Calculated properties

gas-phase conversion of PtCl2(CO)2 to Pt(CH3O)Cl(CO)2 via protonolysis by CH3OH with release of HCl by ωB97M-V//ωB97X-D3(BJ) => transmission coefficient κ (Eckart tunneling, highest TS, 100 °C) 1, transmission coefficient κ (Eckart tunneling, highest TS, 200 °C) 1, transmission coefficient κ (Eckart tunneling, highest TS, 300 °C) 1, transmission coefficient κ (Eckart tunneling, highest TS, 400 °C) 1
gas-phase reaction Si(CH3)3(N(CH3)2) + Si(OCH3)(OSiH3)3 → Si(CH3)3(OSi(OSiH3)3) + N(CH3)3, second reactant: a molecular model of a methoxy group; surface modeled: silica by ωB97M-V//ωB97X-D3(BJ) => transmission coefficient κ (Eckart tunneling, highest TS, 100 °C) 1.3, transmission coefficient κ (Eckart tunneling, highest TS, 200 °C) 1.2, transmission coefficient κ (Eckart tunneling, highest TS, 300 °C) 1.1, transmission coefficient κ (Eckart tunneling, highest TS, 400 °C) 1.1
gas-phase abstraction Cu(iPr-amd) + CH3 → Cu(CH3CH(CH3)NC(CH3)NC(CH3)CH3) + CH4, iPr-amd: N,N'-diisopropylacetamidinate by ωB97M-V//ωB97X-D3(BJ) => transmission coefficient κ (Eckart tunneling, highest TS, 100 °C) 1, transmission coefficient κ (Eckart tunneling, highest TS, 200 °C) 1, transmission coefficient κ (Eckart tunneling, highest TS, 300 °C) 1, transmission coefficient κ (Eckart tunneling, highest TS, 400 °C) 1
the gas-phase ligand exchange GeH4 + SiH2Cl2 → GeH3Cl + SiH3Cl by ωB97M-V//ωB97X-D3(BJ) => transmission coefficient κ (Eckart tunneling, highest TS, 100 °C) 1, transmission coefficient κ (Eckart tunneling, highest TS, 200 °C) 1, transmission coefficient κ (Eckart tunneling, highest TS, 300 °C) 1, transmission coefficient κ (Eckart tunneling, highest TS, 400 °C) 1
gas-phase addition pathway from CrO2Cl2 + H2 to Cr(OH)2Cl2 by ωB97M-V//ωB97X-D3(BJ) => Eckart tunneling correction factor for the highest transition state on the singlet pathway at 100 °C 15, Eckart tunneling correction factor for the highest transition state on the singlet pathway at 200 °C 3.8, Eckart tunneling correction factor for the highest transition state on the singlet pathway at 300 °C 2.3, Eckart tunneling correction factor for the highest transition state on the singlet pathway at 400 °C 1.8
abstraction reaction MoCl4 + H → MoCl3 + HCl in the gas phase by ωB97M-V//ωB97X-D3(BJ) => transmission coefficient κ (Eckart tunneling, highest TS, 100 °C) 1, transmission coefficient κ (Eckart tunneling, highest TS, 200 °C) 1, transmission coefficient κ (Eckart tunneling, highest TS, 300 °C) 1, transmission coefficient κ (Eckart tunneling, highest TS, 400 °C) 1
gas-phase protolysis WH2Cp2 + CH3OH → WH2(CH3O)Cp + CpH by ωB97M-V//ωB97X-D3(BJ) => transmission coefficient κ (Eckart tunneling, highest TS, 100 °C) 3.1, transmission coefficient κ (Eckart tunneling, highest TS, 200 °C) 2, transmission coefficient κ (Eckart tunneling, highest TS, 300 °C) 1.6, transmission coefficient κ (Eckart tunneling, highest TS, 400 °C) 1.4
gas-phase reaction of PtCl2(CO) with SiH4 giving the oxidative-addition product PtH(SiH3)Cl2(CO) by ωB97M-V//ωB97X-D3(BJ) => transmission coefficient κ (Eckart tunneling, highest TS, 100 °C) 1, transmission coefficient κ (Eckart tunneling, highest TS, 200 °C) 1, transmission coefficient κ (Eckart tunneling, highest TS, 300 °C) 1, transmission coefficient κ (Eckart tunneling, highest TS, 400 °C) 1
gas-phase reaction NH3 + Si(OCH3)(OSiH3)3 → Si(OH)(OSiH3)3 + CH3NH2, second reactant: a molecular model of a methoxy group; surface modeled: silica by ωB97M-V//ωB97X-D3(BJ) => transmission coefficient κ (Eckart tunneling, highest TS, 100 °C) 1.4, transmission coefficient κ (Eckart tunneling, highest TS, 200 °C) 1.2, transmission coefficient κ (Eckart tunneling, highest TS, 300 °C) 1.1, transmission coefficient κ (Eckart tunneling, highest TS, 400 °C) 1.1
gas-phase silylation WH2Cp2 + Si2H6 → WH(SiH3)Cp2 + SiH4 by ωB97M-V//ωB97X-D3(BJ) => transmission coefficient κ (Eckart tunneling, highest TS, 100 °C) 1, transmission coefficient κ (Eckart tunneling, highest TS, 200 °C) 1, transmission coefficient κ (Eckart tunneling, highest TS, 300 °C) 1, transmission coefficient κ (Eckart tunneling, highest TS, 400 °C) 1
gas-phase reaction Si(OCH3)3(CH2CH2CH3) + cyclo[OSiH2OSiH2OSiH2OSiH2] → Si(OCH3)2(CH2CH2CH3)(OSiH2OSiH2OSiH2OSiH2OCH3), second reactant: a molecular model of a siloxane ring of four Si; surface modeled: silica by ωB97M-V//ωB97X-D3(BJ) => transmission coefficient κ (Eckart tunneling, highest TS, 100 °C) 1, transmission coefficient κ (Eckart tunneling, highest TS, 200 °C) 1, transmission coefficient κ (Eckart tunneling, highest TS, 300 °C) 1, transmission coefficient κ (Eckart tunneling, highest TS, 400 °C) 1
TiF4 + Al(CH3)3 → Ti(CH3)F3 + Al(CH3)2F (gas-phase ligand exchange) by ωB97M-V//ωB97X-D3(BJ) => transmission coefficient κ (Eckart tunneling, highest TS, 100 °C) 1, transmission coefficient κ (Eckart tunneling, highest TS, 200 °C) 1, transmission coefficient κ (Eckart tunneling, highest TS, 300 °C) 1, transmission coefficient κ (Eckart tunneling, highest TS, 400 °C) 1